Task: estimate the r²SCAN+rVV10 result for KInTe₂ in I4/mcm, No. 140.
Answer: formation energy -0.88 eV per atom

Q: What does G₀W₀@r²SCAN give for Cu₅GaP in P4/mmm, No. 123?
A: The lifetime of electrons at 2 eV by G0W0 is 12.6 fs, the inelastic mean free path of electrons at 2 eV by G0W0 is 10.0 nm, the inelastic mean free path of electrons at 5 eV by G0W0 is 3.0 nm, the lifetime of holes at 2 eV by G0W0 is 12.3 fs and the inelastic mean free path of holes at 2 eV by G0W0 is 3.4 nm.

Q: What does r²SCAN+rVV10 give for YBO₂Se in Cmc2₁, No. 36?
A: The formation energy is -2.72 eV per atom.

Q: What does r2SCAN give for AgAuO₂ in P2₁/c, No. 14?
A: The density is 9.68 g/cm³, the energy above competing phases is -44 meV/atom and the cohesive energy is 3.18 eV/atom.

Task: estimate the r²SCAN+U result for MgNi₄O₈ in R-3m, No. 166.
Answer: volume 10.4 Å³ per atom

Task: estimate the HSE06 result for zinc silicon phosphide in P-4m2, No. 115.
Answer: calculated least direct gap 1.46 eV
Experiment gives ZnSiP2 (I-42d) a smallest direct gap of 2.96 eV (300 K, electroreflectance).

Task: estimate the r2SCAN result for Zr₂Te₃ in C2/m, No. 12.
Answer: formation energy -1.03 eV per atom

Task: estimate the r2SCAN result for the MnIr₈ (411) surface in I4/mmm, No. 139.
Answer: work function 5.22 eV